Computed values

Co at the Σ7 symmetric tilt grain boundary with [0001] tilt axis and (21-30) boundary plane in hcp Ru, replacing ruthenium 2.0 Å from the grain-boundary plane, one solute atom for every 0.61 nm²
functional: r²SCAN
remark: this method missed its lab check
segregation energy relative to a substitutional site in bulk Ru (negative = favorable segregation): -0.29 eV